A neutral W-on-Mo antisite (next to 4 Mo and 4 W) in NbW2Mo3 (Cmmm) (36-atom cell, from the pure elements) was studied in hybrid DFT (HSE06) (remark: doubtful: it includes the strain energy of another functional's geometry), where its defect formation energy equals -0.07 eV.
Neutral Ni on the Cu site in Cu1 Ni2 Ti1 (P4/mmm, tetragonal) (32-atom cell, from the pure elements) was studied in AM05 (remark: doubtful: it includes the strain energy of another functional's geometry), where its defect formation energy equals -0.12 eV.
A neutral Ag vacancy (site 2 of 3) in Ag5Zn2Ga4 (P-1) (33-atom cell, from the pure elements) was studied in DFT (PBEsol), where its defect formation energy equals 0.61 eV.
Within PET-OMat-S (machine-learned potential), a neutral vacancy on the N sublattice (site 1 of 2) in beta-Si3N4 (P6_3/m, hexagonal) (28-atom cell, N-rich) is found to have a defect formation energy of 4.72 eV.
Within DFT (r2SCAN), a neutral Si vacancy (site 2 of 13) in Ge2Si13C (Cm) (32-atom cell, from the pure elements) (remark: doubtful: it includes the strain energy of another functional's geometry) is found to have a defect formation energy of 2.32 eV.
Within r2SCAN+rVV10, a neutral O vacancy (site 2 of 6) in CdSnO2 (Pm) (24-atom cell, from the pure elements) is found to have a defect formation energy of 3.49 eV.
A neutral vacancy on the Ca sublattice in Ca3 Ge4 Ir4 (I-43m, cubic) (33-atom cell, from the pure elements) was studied in PET-OMat-S (machine-learned potential), where its defect formation energy equals 2.36 eV.
Within PET-OMAD-S (machine-learned potential), a neutral vacancy on the Au sublattice (next to 6 Au and 8 Zn) in Au4 Ni1 Zn3 (P4/mmm, tetragonal) (32-atom cell, from the pure elements) is found to have a defect formation energy of 0.70 eV.
Within r2SCAN+D3(BJ)-ATM+SOC, neutral Zn on the Te site (site 4 of 5) in Cd2 Te5 Zn3 (R3m, rhombohedral) (40-atom cell, from the pure elements) (remark: doubtful: it includes the strain energy of another functional's geometry) is found to have a defect formation energy of 3.63 eV.
Within DFT (r2SCAN), a neutral vacancy on the Pd sublattice (11-fold site) in P1 Pd6 Sb2 (P31m, trigonal) (27-atom cell, from the pure elements) is found to have a defect formation energy of 0.39 eV.
Within optB88-vdW, a neutral Si vacancy in Pd5SnSi (P4/mmm) (28-atom cell, from the pure elements) (remark: doubtful: it includes the strain energy of another functional's geometry) is found to have a defect formation energy of 3.13 eV.
Within DFT (r2SCAN), neutral Sc on the Co site (next to 6 Co, 1 Sc and 7 Ti) in Co6 Sc1 Ti5 (Immm, orthorhombic) (24-atom cell, from the pure elements) is found to have a defect formation energy of 2.96 eV.